Computed values

TiNbCr₄ (space group #216) was studied in HSE, where its density of states within about 0.2 eV of the Fermi level equals 0.408 states/eV per atom. Within WC, NiAlGe (space group #216) is found to have a density of states within about 0.2 eV of the Fermi level of 0.343 states/eV per atom and a mean Fermi velocity of 8.910 10⁵ m/s. Pt2CdGa2 (space group P-3m1) was studied in WC, where its density of states within about 0.2 eV of the Fermi level equals 0.355 states/eV per atom. Sc₂SbBi (space group #194) (+1.5% (0001) biaxial strain, out-of-plane dimension fixed) was studied in WC, where its density of states within about 0.2 eV of the Fermi level equals 0.235 states/eV per atom. Within GGA-PBEsol, Mg₂PdAg (space group #225) is found to have a density of states within about 0.2 eV of the Fermi level of 0.328 states/eV per atom, a mean Fermi velocity of 10.89 10⁵ m/s, a shear modulus (Hill average) of 31.95 GPa, a Young's modulus (Hill average) of 85.52 GPa, an elastic constant C11 of 105.2 GPa and an elastic constant C12 of 79.82 GPa. Within GGA-PBEsol, TiAl₂ (space group #65) is found to have a density of states within about 0.2 eV of the Fermi level of 0.444 states/eV per atom. Sc₃N (space group #193) was studied in HSE, where its density of states within about 0.2 eV of the Fermi level equals 0.909 states/eV per atom. Zr₂Zn₂Ag₂InAl (space group #115) was studied in HSE, where its density of states within about 0.2 eV of the Fermi level equals 0.272 states/eV per atom. Within vdW-DF2, Sb₃GaN₂As₂ (space group #38) (at the lattice parameters of In₃GaN₂As₂) is found to have a density of states within about 0.2 eV of the Fermi level of 0.475 states/eV per atom. Within HSE, TaPd2 (space group Immm) is found to have a density of states within about 0.2 eV of the Fermi level of 0.455 states/eV per atom and a mean Fermi velocity of 6.082 10⁵ m/s. Co₂NiSn₃ (space group #12) (at the lattice parameters of Co₂NiAl₃) was studied in GGA-PBEsol, where its density of states within about 0.2 eV of the Fermi level equals 0.531 states/eV per atom. Hf₄AsSnN₂ (space group #187) was studied in HSE, where its density of states within about 0.2 eV of the Fermi level equals 0.234 states/eV per atom.